Calculated properties

| formula | symmetry | case | method | remark | result |
|---|---|---|---|---|---|
| aqueous conversion of [Fe(C4H5O6)(H2O)4]⁺ (octahedral, quintet, ligand bound by 1 alcohol OH and 1 carboxyl O, protonated at alcohol O, carboxyl O and coordinated alcohol O) to [Fe(C4H5O6)(H2O)5]⁺ (octahedral, quintet, ligand bound by 1 carboxyl O, protonated at alcohol O ×2 and carboxyl O) | - | balanced by liquid water; ligand, in any protonation state: L-tartrate | r2SCAN-D4/SMD//B3LYP-D4 with no outer waters | not checked against measurements | standard Gibbs energy difference (products − reactants) at 25 °C -1.6 kJ/mol |
| Ni2Al3 | P-3m1 | silicon diffusion via vacancies, replacing nickel, with a nickel-site vacancy as its partner | RPBE on r2SCAN geometries | the same calculation in r2SCAN missed its lab check; the whole cell distorts, so it may depend on the cell's size; an upper bound | activation energy of diffusion at a fixed vacancy concentration 2.37 eV |
| Mo solute atom at the [1-10]-axis Σ3 symmetric tilt CSL boundary on the (111) plane of bcc W | - | best interstitial site found, one segregated atom per 0.70 nm² of boundary plane | DFT-r2SCAN | this method missed its lab check | E_seg relative to a substitutional site in bulk W (negative if bound) 1.12 eV |
| thermal ALD of Ni on Ni(111) from Ni(tmeda)Cl2, then chd | - | doses: 10 Pa for 2 s then 100 Pa for 10 s, with 5 s purges, chd: 1,3-cyclohexadiene, tmeda: tetramethylethylenediamine | a mean-field microkinetic model on r2SCAN+rVV10//rev-vdW-DF2 (worse than guessing on published processes) | this model missed its lab check; the model has no sink for the precursor's carbon, so any that stays limits growth; the precursor may be bound too weakly, as this method favours another spin; no growth of Ni, with solid C favoured; that may be false, as this functional puts deposition too far uphill | net Ni growth per cycle at 100 °C 0.00 atoms/nm²; net Ni growth per cycle at 400 °C 0.073 atoms/nm² |
| zincblende GaN with 4.17% of the anion sites occupied by As | - | Ga48N46As2 periodic cell, no epitaxial constraint, relaxed lattice | HSE06 on r2SCAN+rVV10 geometries | this method missed its lab check | computed E_gap (counting any defect levels) 2.5 eV |
| amorphous gallium zinc oxide with an atomic Ga:Zn ratio of 1:5 | - | Zn atom (bonded to 4 O at 1.91 to 2.06 Å), sample 5, generated by quenching, no defect introduced | r2SCAN with semicore states | such values missed their lab check; a learned potential made the glass | C_Q(⁶⁷Zn) -21.8 MHz |
| Ag | Fm-3m | tensile loading in the [100] direction, uniaxial stress state | DFT-PBEsol | past the first instability in r2SCAN | σ_true (tension, ε = 12.5%) 8.48 GPa; σ_true (tension, ε = 15%) 10.1 GPa; σ_true (tension, ε = 17.5%) 11.6 GPa; σ_true (tension, ε = 20%) 13.0 GPa; σ_true (tension, ε = 22.5%) 14.0 GPa; σ_true (tension, ε = 25%) 14.9 GPa |
| monolayer of NbOI2-type TaOClBr (Cl and Br on alternate bridges, with the metals paired across Cl) | - | relaxed from a polar start | DFT-r2SCAN | the same calculation in r2SCAN+rVV10 missed its lab check; it has no polar well; another form is lower than the polar one | ferroelectric displacement of the metal cations along the M–O chain axis 0.000 Å |
| atomic Si adsorbed on Si-terminated IrSi(011) (axes b < a < c) precovered with 7.6 Si per nm² | - | surface cell area 1.57 nm² | optB88-vdW//rev-vdW-DF2 | the same calculation in rev-vdW-DF2 missed its lab check on clean surfaces | ΔE_form (ref. SiH4(g) and H2(g)) -0.35 eV; adsorption energy penalty vs. the clean surface (positive = weaker binding) 0.24 eV |
| zinc adatom on aluminum (111) | - | - | r2SCAN+rVV10 | - | minimum adatom–Al distance in the ground-state adsorption geometry 2.61 Å; adsorption height at the most stable site, measured from the clean surface's topmost atom 1.99 Å; absolute Hirshfeld spin moment of the adatom at its most stable site 0.00 μ_B; energy cost of moving from the fcc to the hcp hollow -0.038 eV |
| TiSi2 | Fddd | randomly placed Rh atoms on Ti sites, 11.9 per 100 lattice sites, or 36% of the Ti sites, atoms at rest, averaged over directions | LDA + Kubo-Greenwood on PBEsol geometries | - | residual resistivity ρ_0 257 μΩ-cm; specific residual resistivity of the defects ρ_0/c 22 μΩ cm per % of sites |
| aqueous conversion of [Ti(C6H6O7)(OH)(H2O)2] (octahedral, doublet, ligand bound by 1 alcohol OH and 2 carboxyl O, protonated at carboxyl O and coordinated alcohol O) to [Ti(C6H5O7)(H2O)4] (pentagonal bipyramidal, doublet, ligand bound by 1 alcohol O and 2 carboxyl O, protonated at carboxyl O) | - | balanced by liquid water; ligand, in any protonation state: citrate | ωB97M-V/SMD//B3LYP-D4 with 12 explicit outer waters and a learned potential's vibrations | not checked against measurements; unsure by about 10 kJ/mol | standard Gibbs energy difference (products − reactants) at 25 °C 6.0 kJ/mol |
| Cl loss from adsorbed SiCl2 to give SiCl* and Cl* on the Co/Si termination of CoSi(100) after preadsorption of 10.2 O atoms nm⁻² | - | surface cell area 1.17 nm² | RPBE//rev-vdW-DF2 | not checked against measurements; the surface itself rearranges; the layer rearranges into a lower form than its reference; an adsorbed state may be short-lived; may include a further rebuilding of the surface | ΔE_rxn (species adsorbed separately) -0.26 eV |
| 4H-SiC | P6_3mc | defect pair of the oxygen interstitial and a carbon interstitial, 4H polytype, charge -1, Cs symmetry, local vibrational mode: the 2nd highest of 5 found about its light atoms | PBEsol at r2SCAN's lattice | - | wave number within the harmonic approximation 1031 1/cm |
| N DB (two Si backbonds) + H near the Si3N4/Si(001) interface | - | 0.1 Å from interface 2 on the amorphous Si3N4 side | DFT-HSE06 | one site in one model; a lower structure may be missing; not checked against measurements | energy gain on capture of a free H atom (positive if bound) without change of the charge state 0 4.74 eV; E_bind (isolated H atom reference, E_F = E_VBM(Si), > 0 if bound) 4.74 eV; binding energy referenced to a single H atom in vacuum (Fermi level midway between the Si VBM and CBM, positive for exothermic binding) 4.23 eV; binding energy E_b with respect to a free H atom (E_F at the Si CBM, E_b > 0 if bound) 3.67 eV |
| amorphous InGaZnO4 with 7.7 HBr nm⁻² adsorbed on the clean surface | - | 1.16 nm² surface cell | r2SCAN+rVV10 | a rebuilt layer, which a real surface needn't reach; one patch of a glass that a learned potential made | average Bader atomic charge before the modification, for lifted surface O bonded to 2 of the added H -1.22 e; average Bader charge after modification on lifted surface O bonded to 2 added H -1.23 e; d_avg of uncleaved oxygen–zinc back bonds before the surface is modified (surface O subsequently raised and coordinated by 2 added H) 1.905 Å; average post-modification O–Zn bond distance over the unbroken backbonds of lifted surface O coordinated to 2 added H 2.079 Å |
| aqueous reaction of HF2⁻ with [In(OH)3-OSi(OH)3]⁻ (a cluster representing a silicate of In) that breaks the In–O bond | - | plus 3 explicit H2O, etchant conc. 1 M, route beginning with attachment of the incoming group to the metal | LC-ωPBE-D3(BJ)/SMD//B3LYP-D4 | this method missed its lab check; continuum solvation is poor at so high a charge; includes the metal's uptake of water; the metal may hold too few waters; forms with a further bridge, which can be much lower, were left out | Gibbs free energy of association of the separated reactants into the reactant complex at 25 °C -7.0 kJ/mol; Gibbs energy of activation Δ‡G for TS1 measured from the isolated reactants (formation of the In-F bond, 25 °C) 10.1 kJ/mol; free energy of TS3 with respect to the isolated reactants at 25 °C for In–O bond cleavage with 2 hydrogen transfers 2.7 kJ/mol |
| h-BN | P63/mmc | Si on B's site next to a vacancy of B, at the measured lattice, charge -1, spin 1/2, about C1 symmetry, nucleus: N with 3 B at 1.43 to 1.47 Å, 2.43 Å from the atom with the most spin | DFT-HSE06 | - | l = 1 component of the spin population in the atom's PAW sphere 0.021 electrons |
| polar Pca2₁ ZrO2 with cation-site fractions of 6.25% Sc and 6.25% V | - | fully relaxed, one Zr28Sc2V2O64 SQS, uniform shift-across (SA) switching path through Pbcm, O passing through the cation planes | r2SCAN+rVV10 | this method missed its lab check; real films switch at far lower fields | intrinsic coercive field from the maximum slope of the switching path, forward 10.1 MV/cm; backward intrinsic coercive field (maximum-slope estimate from the switching path) 11.5 MV/cm |
| wurtzite GaN | P63mc | Ge on Ga's site next to Li on Ga's site, charge 0, spin 1/2, about Cs symmetry, nucleus: Ge with 4 N at 1.83 to 1.89 Å, part of the defect, 5.12 Å from the atom with the most spin | DFT-HSE06 | - | ⁷³Ge NQCC (eQV_zz/h) 22.0 MHz; asymmetry parameter η 0.19; Voronoi spin population of the atom 0.001 electrons |
| Rh(111) with no preadsorbed species | - | band of the symmetric Rh-O stretch of O bonded to three Rh (one mode per cell) at the reacting site after the step OMe* → O* + CH3* (earlier: OMe is adsorbed alone), cell area 1.0 nm² | DFT-PBEsol | the product may have lower forms | average length of the bonds undergoing the stretching vibration 1.983 Å |
| thermal ALD of Mo2N on Mo/N-terminated β-Mo2N(001) from MoCl5, then (CH3)3CNH2 | - | doses: 10 Pa for 2 s then 100 Pa for 10 s, with 5 s purges | a mean-field microkinetic model on rev-vdW-DF2 (worse than guessing on published processes) | this model missed its lab check; the model lacks some of a nitride's states, so a lack of growth may be false; no growth of Mo2N, with solid MoCl2 favoured; that may be false, as this functional puts deposition too far uphill | net Mo growth per cycle at 400 °C 0.00 atoms/nm²; net N growth per cycle at 400 °C 0.00 atoms/nm² |
| amorphous Ga-Zn oxide (Ga:Zn = 1:2) | - | H atom (of a hydroxyl; nearest O at 0.973 and 2.33 Å; its O has Zn at 1.97 Å (which has 4 O), Zn at 2.07 Å (4 O), Zn at 2.08 Å (4 O)) at interstitial H (charge +1; as a hydroxyl; nearest metals Zn at 2.5 Å, Zn at 2.5 Å, Zn at 2.5 Å, Zn at 2.8 Å and Zn at 2.8 Å) | LAK on r2SCAN geometries | such values missed their lab check, which had only other elements; a learned potential made the glass | ²H NMR quadrupolar coupling parameter C_Q 0.281 MHz; electric field gradient asymmetry parameter 0.01 |
| bare (100)-oriented germanium surface with asymmetric dimers in a primitive (2×2) pattern | - | C atom (bonded to H, N and C; C-N 1.34 Å, C-C 1.41 Å) of intact adsorbed pyrrole, surface coverage 0.78 nm⁻² | HSE06 ΔSCF on r2SCAN+rVV10 geometries | less sure, as electrons probably drifted into a level that the hole pulls down | C 1s core ionization energy (relative to the vacuum level of the surface with no adsorbate, calibrated using one experimental peak) 290.44 eV |
| OH-terminated amorphous Al2O3 (restructured, HCl uptake of 0.9 molecules nm⁻²) | - | removal of one surface atom as H2O(g), 1.11 nm² surface cell | r2SCAN+rVV10 | not checked against measurements; a rebuilt layer, which a real surface needn't reach; an upper bound; one patch of a glass that a learned potential made | lowest removal energy found among the sites, with any ligands supplied by the surface 1.27 eV |
| amorphous gallium zinc oxide with an atomic Ga:Zn ratio of 1:1 | - | O atom (bonded to 1 Ga and 2 Zn; 3.48 Å from the defect) at an O vacancy with one H 4.0 Å away (charge -1; as H on metal; the missing O was bonded to 2 Ga and 2 Zn; the metals nearest to the vacant site are Ga at 1.3 Å, Zn at 1.8 Å, Zn at 2.1 Å, Zn at 3.2 Å and Zn at 3.4 Å) | DFT-r2SCAN | such values missed their lab check; a learned potential made the glass; metals trap two of the electrons | ¹⁷O QCC (C_Q) 4.31 MHz; electric field gradient asymmetry parameter 0.54 |
| amorphous In-Ga-Zn oxide (In:Ga:Zn = 1:4:1) | - | O atom (bonded to 1 In, 1 Ga and 1 Zn at 1.81 to 2.12 Å), defect-free, quenched sample 7 | LAK on r2SCAN geometries | such values missed their lab check; a learned potential made the glass | ¹⁷O QCC (C_Q) 4.44 MHz |
| a-SiO2 (4.1 OH/nm²) | - | band of the Si-O stretch of OH bonded to Si (the higher in wavenumber of 2 such; 2 modes per cell) at the reacting site after the step O-H* + SiMe3(NMe2) → O-SiMe2(NMe2)* + CH4, cell area 1.5 nm² | rev-vdW-DF2 | not checked against measurements; one small patch, and a learned potential made the glass; the product may have lower forms | infrared band strength per cell for out-of-plane polarisation 110 km/mol |
| reaction TiI4* → TiI3* + I* on Al-terminated γ-TiAl(110) precovered with 8.8 CH3 per nm² | - | surface cell area 1.37 nm² | rev-vdW-DF2 | the layer has a lower arrangement that the search missed; the surface itself rearranges; counts from the reactant's rearranged layer; the search may have missed a lower arrangement of the layer; may include a further rebuilding of the surface; the layer is metastable; DFT didn't follow the whole path | titanium-iodine distance in the activated complex (bond being broken) 3.28 Å; TS imaginary mode frequency with a frozen slab (absolute value) 9 1/cm; transition-state net Bader charge of the adsorbate -0.41 e; zero-point energy correction to the forward activation energy -0.01 eV |
| rutile (TiO2) | - | cobalt replacing titanium, charge +1, spin 1, about C1 symmetry, nucleus: O with 3 Ti at 1.90 to 2.02 Å, 2.83 Å from the atom with the most spin | DFT-HSE06 | this charge is never the stable one | principal component of A(¹⁷O) with the smallest absolute value -0.04 MHz; ¹⁷O principal hyperfine coupling constant (middle by magnitude) 0.13 MHz; ¹⁷O principal hyperfine coupling constant (largest in magnitude) -5.20 MHz; core-polarization contribution to the ¹⁷O isotropic hyperfine coupling constant 1.32 MHz |
| HfO2(-111) (monoclinic, hydroxylated, 2.3 terminal OH nm⁻² + 2.3 bridging OH nm⁻²) | - | C atom (bonded to 3 H and Zn, and to Hf of the surface) of intact adsorbed ZnMe2, surface coverage 0.76 nm⁻² | r2SCAN+rVV10 | - | shortest C-H bond distance 1.09 Å; max. C-H bond distance 1.10 Å; C–Zn bond length 2.04 Å; r(C_ads–Hf_surf) 2.58 Å; Δz above the uppermost heavy atom of the adsorbate-free surface 0.9 Å |
| bilayer of GaSe-type GaInS2 (S-In-Ga-S from the bottom) on PtSe2 in AbC BaaB stacking | - | stacking listed bottom to top, anions in uppercase, layers strained to a common in-plane lattice constant | HSE06 on r2SCAN+rVV10 geometries | not checked against measurements | computed E_gap 2.0 eV |